DFT results

Compound, Space group, Method, Remark, Mean electron mass [electron masses]
monoclinic SnGeSi6O16, "C2, #5", BLYP, -, 0.88
orthorhombic SnHf2GeO8, "Immm, #71", DFT (PBEsol), -, 0.31
orthorhombic ZrNBr, "Pmmn, #59", PBE+D3(BJ), doubtful, 0.47
Cs2Y2Hg2SeS5, Amm2, r2SCAN meta-GGA, -, 0.34